DFT (r2SCAN) predicts that O substituting for H in Cs2LiMnH6 in P-3m1 (16.7% O) has a net magnetic moment of the simulation cell (spin only) of 3 μ_B and a largest single-site spin moment (m_max) of 2.796 μ_B.
DFT (LDA) predicts that Re_In (site 1 of 2) in bixbyite In2O3 in Ia-3 (1 in every 16 substituted) (remark: doubtful: the moment doesn't fit the electron count, so bands are partly filled on this k-mesh) has a net magnetic moment of the simulation cell (spin only) of 2.963 μ_B and a largest single-site spin moment (m_max) of 2.069 μ_B.
DD-RSH-CAM gives Rb substituting for Sr in SrH4N2 in Fddd (1 in 4) (remark: doubtful) a net magnetic moment of the simulation cell (spin only) of 1 μ_B.
BEEF-vdW predicts that Al_V in V2CaO5 in Pmmn (1 in every 8 substituted) has a net magnetic moment of the simulation cell (spin only) of 0.000 μ_B and a largest single-site spin moment (m_max) of 0.931 μ_B.
DFT (PBEsol) gives P_O (site 1 of 3) in Pb2NaO6I in P21/c (1 in every 24 substituted) a net magnetic moment of the simulation cell (spin only) of 1 μ_B and a largest single-site spin moment (m_max) of 0.331 μ_B.
optB86b-vdW predicts that Au substituting for Cr in C40 CrSi2 in P6222 (1 in 9) has a net magnetic moment of the simulation cell (spin only) of 0.975 μ_B and a largest single-site spin moment (m_max) of 0.351 μ_B.
PBEsol+U gives Cr_Mg (site 1 of 2) in β-MoMgO4 (1 in every 4 substituted) a net magnetic moment of the simulation cell (spin only) of 4 μ_B and a largest single-site spin moment (m_max) of 3.678 μ_B.
SOGGA predicts that Tl substituting for Hg in Hg3AsS4Br in P63mc (1 in 12) (remark: doubtful) has a net magnetic moment of the simulation cell (spin only) of 0.334 μ_B and a largest single-site spin moment (m_max) of 0.062 μ_B.